DFT results

Task: estimate the HSE06 result for the (1 1 0) surface plane of monoclinic Si (silicon) (P21/m) (hydrogen-terminated film, 9.7 Å thick).
Answer: calculated band gap Eg 1.70 eV
Experimentally, bulk Si (diamond structure, Fd-3m) has a band gap of 1.1 eV (0 K).

Task: estimate the HISS result for monoclinic Nb2Ti3C4(0 0 1) (C2/m) (6.5 Å thick film).
Answer: calculated band gap Eg 0.00 eV

Q: What does r²SCAN+D3(BJ)-ATM give for rhombohedral MoBaF6 (R-3m) (remark: doubtful: the run may have ended in a false, metastable or unconverged electronic or spin state)?
A: The calculated band gap Eg is 0.00 eV.

Task: estimate the r²SCAN+SOC result for tetragonal GaAg2BaGe(1 0 0) (P4/nmm) (4.5 Å thick film).
Answer: calculated band gap Eg 0.00 eV

Q: What does PBEsol give for the (0 0 1) surface plane of monoclinic AgBO2 (silver metaborate) (C2/c) (5.7 Å thick film)?
A: The calculated band gap Eg is 2.32 eV.

Task: estimate the HSE06 result for cubic Ga2ScLa(1 1 0) (Fm-3m) (5.0 Å thick film).
Answer: calculated band gap Eg 0.00 eV

Task: estimate the r2SCAN result for monoclinic ordered ZnSi0.75Ge0.25O3 (Cm).
Answer: calculated band gap Eg 3.94 eV

Q: What does optB86b-vdW give for AgAuCu4I4Br4 (Imm2)?
A: The calculated band gap Eg is 0.00 eV.